DFT results

1. ordered AgGeSbSe2.5S0.5 [Pc, No. 7]: r2SCAN heat of formation -0.22 eV/atom
2. PtRh3O7 [P-1, No. 2]: r2SCAN net spin moment 0.00 μB/atom
3. Sr2TeF2 [I4/mmm, No. 139]: r2SCAN, averaged at 300 K, over all directions average hole effective mass 0.65 mₑ
4. MgTi2N3 [C2/m, No. 12]: PBEsol calculated density 4.75 g/cm³, energy relative to competing phases 0 meV per atom, density of states at the Fermi energy 0.28 per eV per atom
5. CdGaAlSiAs4 [I-4, No. 82]: r2SCANh theoretical direct band gap 1.25 eV, theoretical electronic band gap Eg with SOC included 1.15 eV, calculated density 4.79 g/cm³, energy relative to competing phases 40 meV per atom
6. Mo3C2 [C2/m, No. 12]: r2SCAN logarithmic average phonon frequency ω_log in r2SCAN 19.1 meV, intrinsic London penetration depth calculated with r²SCAN 80 nm, clean-limit coherence length (r2SCAN) 8 nm, relative spread of the superconducting gap Δk across the Fermi surface in r2SCAN 30 %, r2SCAN product λ⟨ω²⟩ of EPC constant and mean square phonon frequency 1091 meV²
7. PbSnS2 [Pmc21]: DD-RSH-CAM with spin-orbit coupling theoretical difference between the lowest direct and fundamental band gaps (E_dir − Eg) in DD-RSH-CAM 0.36 eV
8. SrGe2O5 [P-1]: r2SCAN bulk elastic modulus 122 GPa
9. ordered Sr0.5Ca0.5TaNbO6 [P21, No. 4]: r2SCANh high-frequency dielectric constant 4.48, lowest optical phonon frequency at Γ -12 cm-1, highest phonon frequency at Γ with the non-analytical term correction 910 cm-1
10. Co3RhSn3Ge3Te6 [R3, No. 146]: r2SCAN r2SCAN-BTE κl ∥ a at 300 K 4.88 W m-1 K-1, component of the lattice thermal conductivity tensor along b at 300 K (DFT-r2SCAN, BTE) 4.88 W m-1 K-1, lattice thermal conductivity along the c axis at 300 K (BTE, r2SCAN) 5.28 W m-1 K-1, phonon MFP at 50% of cumulative κL at 300 K from the Boltzmann transport equation with r2SCAN 132.0 nm, isotope-pure κph at T = 300 K, averaged over directions (BTE, r2SCAN) 5.11 W m-1 K-1, proportion of heat-carrying phonon scattering due to four-phonon interactions in an r2SCAN BTE calculation at 300 K 2.9 %
11. Y15Bi4Mg5AsSe15 [P4/mmm, No. 123]: r2SCAN+rVV10 principal plasma energy ratio ħω_p,mid/ħω_p,max 1, solar-weighted absorptance of a planar surface 57 %, light transmittance τv of a layer of thickness 200 nm under daylight illumination 9 %, plasmonic figure of merit −ε′/ε″ at 555 nm 0.00, R(555 nm) 10 %, polarised reflectance contrast ΔR at 555 nm 0 points
12. ordered ScGe0.5Si0.5O [P-4m2, No. 115], spin-orbit: if heavy: r2SCAN lowest principal value of ρe-ph at 300 K from r2SCAN with any correction for spin-orbit interaction 8.80 μΩ-cm, r2SCAN electrical resistivity anisotropy ratio (max/min, including any SOC correction) 68.86, phonon-limited electrical resistivity at 77 K from the Ziman formula 1.57 μΩ-cm, (1/ρ)(dρ/dT) of the phonon-limited resistivity at 300 K in r2SCAN with any SOC correction 0.382 % per K, Drude relaxation time at 300 K (r2SCAN, with any spin-orbit correction) 9.5 fs, ħω_p (r2SCAN, incl. any SOC correction) 6.26 eV
13. Ag2MgGeTe4 [Pmn21, No. 31]: r2SCAN atomic volume 31.9 Å³ per atom
14. CsNiO2 [Pbca, No. 61]: r2SCAN+U largest atomic magnetic moment 1.79 μ_B, saturation magnetisation μ_0M_s 0.00 T, energy gain of the FM state over the most stable alternative spin configuration -277 meV per magnetic atom
15. NaBa4Ge2ON5(111) slab [P-1, No. 2]: r2SCAN E_vac − E_VBM 2.18 eV
16. Zr6WRe2(001) slab [Cmcm, No. 63]: r2SCAN specific surface energy 1.91 J/m^2